Simulation summary

Task: estimate the DFT (r2SCAN) result for Ga$_3$ZnSr$_4$ [No. 44].
Answer: N(E$_F$) 0.90 per eV per atom

Q: What does r2SCAN+rVV10 give for Ag$_2$Te [No. 164]?
A: The average Ag Bader charge is 0.13 e and the average Te Bader charge is -0.27 e.

Q: What does DFT (r2SCAN) give for Mg2Ag3Au4 [C2/m]?
A: The average interband ε₂ between 800 and 2500 nm is 43.

Q: What does r2SCAN+rVV10 give for Ga2TeSeS [Cc]?
A: The electron effective mass at 6° from c* is 0.11 m₀ and the effective mass of electrons in the plane perpendicular to that direction is 0.23 m₀.

Task: estimate the r2SCAN+rVV10 result for C$_{26}$H$_{36}$Br$_2$N$_4$O$_6$ [No. 2].
Answer: formation energy relative to the convex hull 165 meV/atom, E$_{coh}$ 4.65 eV/atom and ρ 1.65 g cm⁻³

Q: What does DFT (r2SCAN) give for V$_2$BaP$_2$ [No. 139]?
A: The occupation n_5p per Ba atom is 6.0, the centroid of the occupied Ba 5p PDOS (E$_F$ = 0) is -13.93 eV, the occupation n_3d per V atom is 4.0, the centroid of the occupied V 3d PDOS (E$_F$ = 0) is -1.86 eV, the occupation n_3p per P atom is 4.2 and the centroid of the occupied P 3p PDOS (E$_F$ = 0) is -3.44 eV.

Task: estimate the DFT (r2SCAN) result for AlAg$_6$MgBa$_2$ [No. 166].
Answer: N(E$_F$) 0.48 per eV per atom

Q: What does DFT (r2SCAN) give for AuSbF$_6$ [No. 225]?
A: The formation energy relative to the convex hull is 83 meV/atom, the E$_{coh}$ is 3.33 eV/atom, the ρ is 4.31 g cm⁻³ and the formation energy per atom including spin-orbit coupling is -1.904 eV/atom.

Q: What does DFT (r2SCAN) give for NdTbO2(CN2) [P3m1]?
A: The energy offset between the first and second valence bands is 0.00 eV.

Q: What does DFT (r2SCAN) give for Fe$_5$Ta$_4$Hf [No. 123]?
A: The E$_f$ is -0.06 eV/atom.

Q: What does r2SCAN+U shifted to the HSE06 gap give for Cs3Li2CeBr8 [P-3m1]?
A: The direct absorption onset at α = 1 μm⁻¹ is 5.16 eV, the calculated absorption onset relative to the band gap is 1.03 eV, the direct absorption onset at α = 10 μm⁻¹ is 6.53 eV, the coefficient of direct absorption for 589 nm light is 0.00 per μm and the ideal solar conversion efficiency of a 0.5 micron thick PV cell without phonon-assisted absorption is 0.0 %.

Q: What does DFT (r2SCAN) give for AuAgPt [No. 156]?
A: The absorption cross section per unit volume of a small sphere in water from 400 to 700 nm is 22 μm²/μm³ and the absorption cross section per unit volume of a small sphere in water from 700 to 1350 nm is 4.0 μm²/μm³.